| compound | space group | method | electronic density of states near the Fermi level (within about 0.4 eV) [states/eV per atom] |
|---|---|---|---|
| intermetallic CaPb₃Ag₄Bi₄ | Cm, no. 8 | WC | 0.274 |